We ran DFT-PBE on Sn₂KPCl₆ (No. 123) and found that its density of electronic states g(E) within roughly 0.2 eV on either side of the Fermi level is 1.505 states/eV per atom.

We ran DFT (LDA) on a nanosheet of Fe₂SbPSe₆ (+6% in-plane biaxial strain) and found that its density of electronic states g(E) within roughly 0.2 eV on either side of the Fermi level is 0.858 states/eV per atom, its degree of spin polarisation around EF is -69.74 % and its maximum local spin moment is 0.779 Bohr magnetons.